| Compound | Space group | Case | Theory | Result |
|---|---|---|---|---|
| Pt2CoNiGe2 | P-4m2 | lattice fixed to that of Pt2NiPdGe2 | DFT-PBEsol | nearest-neighbor distance averaged over all atoms 2.429 Å; average distance from the Co site to its 12 nearest neighbors 2.647 Å |
| Ni3AuAl2 | P6/mmm | lattice fixed to that of Ni3AuIn2 | DFT (r2SCAN) | nearest-neighbor distance averaged over all atoms 2.594 Å; average distance from the Al site to its 9 nearest neighbors 2.748 Å |